DFT results

Within r2SCAN + one-dimensional multiphonon theory with HSE06 coupling, a nitrogen interstitial defect (Nᵢ) in 3C-silicon carbide (space group F-43m) (total magnetic moment 0 μB for q = +1 and 1 μB for q = 0) (remark: the spin is unsure; a lower electronic state was found; such values missed their lab check badly, and real capture can be far faster) is found to have a direct multiphonon capture cross-section at 300 K (hole capture at charge 0) of 7e-16 cm².
Within HSE06 + one-dimensional multiphonon theory, a gold interstitial defect (Auᵢ) in zinc blende gallium(III) arsenide (spin magnetic moments of 1 and 0 μB in charge states 0 and -1, respectively, metastable in charge state -1) (remark: one charge is never the lowest (negative U); such values missed their lab check badly, and real capture can be far faster) is found to have a direct multiphonon capture cross-section at 300 K (electron capture at charge 0) of 1.5e-14 cm², a direct multiphonon capture cross-section at 150 K (electron capture at charge 0) of 2.7e-14 cm², a direct multiphonon capture cross-section at 450 K (electron capture at charge 0) of 1.1e-14 cm², a direct multiphonon capture coefficient at 300 K (electron capture at charge 0) of 7.2e-07 cm³/s and an activation energy of the capture cross-section near 300 K (electron capture at charge 0) of -0.02 eV.